Within r²SCAN on r²SCAN+rVV10 geometries, a surface Si atom (bonded to 3 N, and to F of the adsorbate; 0.2 Å below the adsorbate-free surface's top heavy atom; one of 3 alike) beside reacted NF3 (split into N (on N) and 3 × F (on Si)) on clean β-Si3N4(0001) slab (0.67 nm⁻² coverage) (remark: the surface is metastable, as it has a lower form; other products may be lower) is found to have a ground-state QTAIM charge of Si of 3.13 e, a Si Bader charge (core-hole state, incl. hole charge) of 3.18 e and a spread of the Si 2p3/2 initial-state shifts across like atoms (highest minus lowest) of 0.35 eV.
Within r²SCAN on r²SCAN+rVV10 geometries, a Si atom (in Cl5Si2; bonded to 2 Cl and Si, and to O of the surface) of the adsorbed product of the step O-H* + Si2Cl6 → O-Si(SiCl3)Cl2* + HCl (SiCl3 = trichlorosilyl) on α-quartz SiO2(0001) with a geminal silanol density of 9.7 nm⁻² (0.70 nm⁻² coverage) (remark: the product may have lower forms) is found to have a ground-state QTAIM charge of Si of 2.37 e, a Si Bader charge (core-hole state, incl. hole charge) of 1.69 e and a Bader electrons gained by the adsorbate upon core-hole creation (overestimates the charge transfer) of 0.21.
A Si atom (in C4H12NSi; bonded to 2 H and N, and to O of the surface) of the adsorbed product of the step O-H* + SiH2(NEt2)2 → O-SiH2(NEt2)* + HNEt2 on (2×1)-reconstructed Si(100) surface with one Si–OH and one Si–H per dimer, all Si–OH on the same side of the row (0.85 nm⁻² coverage) was studied in r²SCAN on r²SCAN+rVV10 geometries (remark: the surface is metastable, as it has a lower form; the product may have lower forms), where its ground-state QTAIM charge of Si equals 2.88 e, its Si Bader charge (core-hole state, incl. hole charge) equals 2.50 e and its Bader electrons gained by the adsorbate upon core-hole creation (overestimates the charge transfer) equals 0.28.
Within r²SCAN on r²SCAN+rVV10 geometries, a Si atom (bonded to 3 C and Cl) of intact adsorbed SiMe3Cl on clean α-Al2O3(1-102) (0.82 nm⁻² coverage) (remark: at best metastable, as a reacted form is lower) is found to have a ground-state QTAIM charge of Si of 2.79 e, a Si Bader charge (core-hole state, incl. hole charge) of 1.82 e and a Bader electrons gained by the adsorbate upon core-hole creation (overestimates the charge transfer) of 0.10.
Within r2SCAN meta-GGA, Be on C's site in 4H-SiC (P63mc) (4H polytype, charge -2, on the C site with 4 Si at 1.89 Å, atom: Si with 3 C at 1.91 to 1.92 Å and 1 Be at 1.95 Å, 1.9 Å from the defect) (remark: metastable, as the same atoms form a lower defect) is found to have a Si Bader charge q (ground state) of 1.43 e and a change in Si Bader charge relative to the perfect crystal of -1.30 e.
A surface Si atom (bonded to Si and 2 Ge, and to N of the adsorbate; 0.6 Å below the adsorbate-free surface's top heavy atom) beside intact adsorbed aniline on pristine Si0.5Ge0.5(100) with buckled dimers in a p(2×2) arrangement (0.82 nm⁻² coverage) was studied in r²SCAN on r²SCAN+rVV10 geometries (remark: one random arrangement of the alloy), where its ground-state QTAIM charge of Si equals 0.40 e and its Si Bader charge (core-hole state, incl. hole charge) equals -0.28 e.